Calculated properties

| Crystal | Space group | Method | Calculated band gap [eV] |
|---|---|---|---|
| CaAg4P2 | R-3m | HSE06 | 0.00 |